| formula | symmetry | functional | density of states within about 0.2 eV of the Fermi level [states/eV per atom] | mean Fermi velocity [10⁵ m/s] |
|---|---|---|---|---|
| hcp Sn | P63/mmc | MS-PBEl | 0.494 | 12.96 |